Computed values

* α-cristobalite-like carbon dioxide (001) (P4_12_12, no. 92), 9.9 Å thick: HSE03 conduction band minimum below the vacuum level 3.04 eV
* InGaN2 (11-20) (R3m, no. 160), 10.2 Å thick: DFT-PBE conduction band minimum below the vacuum level 4.65 eV